Calculated properties

Formula  Space group  Functional  Density of states N(E) averaged over approximately E_F ± 0.2 eV [states/eV per atom]
AgAlOSe  Pmm2  PBE+D3(BJ)  0.128